Calculated properties

| Compound | Symmetry | System | Theory | Remark | Result |
|---|---|---|---|---|---|
| rock-salt LaP (001) surface | - | 9.1 Å film | DFT (PBEsol) | doubtful | density of states within about 0.2 eV of the Fermi level 0.053 states/eV per atom |
| CoFe (010) surface | Cmmm, orthorhombic | 4.0 Å film | DFT (PBE) | - | mean distance to the nearest neighbour 2.397 Å; distance between the film's outermost nuclei 2.070 Å; shortest distance between two atoms 2.335 Å |